r²SCAN run on ZrAg5 (space group P4/mmm), Cd substituting for Ag (site 3 of 3), 1 in 20 finished: average DOS within approximately ±0.4 eV of the Fermi level = 0.486 states/eV per atom
r2SCAN+rVV10 run on Zr2PdNi3In2 (space group P-4m2, No. 115) finished: average DOS within approximately ±0.4 eV of the Fermi level = 0.668 states/eV per atom
GGA-PBEsol run on TaNbCo6 (space group P4/mmm, No. 123) finished: average DOS within approximately ±0.4 eV of the Fermi level = 1.087 states/eV per atom, mixing energy relative to TaCo3 and NbCo3 in the Pm-3m structure = 0.179 meV per atom
GAM run on Sc3Fe8Ga (space group Cm, No. 8) finished: average DOS within approximately ±0.4 eV of the Fermi level = 0.948 states/eV per atom, spin polarisation near the Fermi level = -51.68 %, maximum local spin moment = 2.498 μ_B
rev-vdW-DF2 run on Pd4Au3Al (space group I4/mmm, No. 139), neutral Pd vacancy (V_Pd), 32-atom supercell finished: average DOS within approximately ±0.4 eV of the Fermi level = 0.353 states/eV per atom
GGA-PBEsol run on Cr2InTe4 (space group I41/amd) finished: average DOS within approximately ±0.4 eV of the Fermi level = 0.359 states/eV per atom, spin polarisation near the Fermi level = 29.91 %, maximum local spin moment = 3.221 μ_B
HSE run on Ca5Ge3 (space group I4/mcm, No. 140), Ge-site As (As_Ge) (9-fold site), 1 out of 12 finished: average DOS within approximately ±0.4 eV of the Fermi level = 0.165 states/eV per atom
GGA-PBEsol run on Mg2Ag3In (space group Cmmm, No. 65), neutral C interstitial (C_i), 36-atom supercell finished: average DOS within approximately ±0.4 eV of the Fermi level = 0.271 states/eV per atom
BEEF-vdW run on V2W3CN4 (space group P3m1, No. 156) finished: average DOS within approximately ±0.4 eV of the Fermi level = 0.398 states/eV per atom
r2SCAN+SOC run on LaPdGaN (space group P4/nmm, No. 129), neutral La vacancy (V_La), 32-atom supercell finished: average DOS within approximately ±0.4 eV of the Fermi level = 0.296 states/eV per atom
vdW-DF2 run on Ni6Cu5Al (space group Immm, No. 71) finished: average DOS within approximately ±0.4 eV of the Fermi level = 1.025 states/eV per atom
HISS run on PtCu6 (space group R-3m), Ag substituting for Pt, 1 in 4 finished: average DOS within approximately ±0.4 eV of the Fermi level = 0.207 states/eV per atom